Simulation summary

crystal & case & theory & remark & segregation energy from a substitutional site in bulk Ru (negative if bound) [eV] \\
\hline
tin at the (101̄1)[12̄10] symmetric tilt grain boundary in hcp ruthenium & replacing Ru at the most open boundary site, coverage of one solute atom per 0.66 nm² & DFT-r2SCAN & this method missed its lab check & -0.23 \\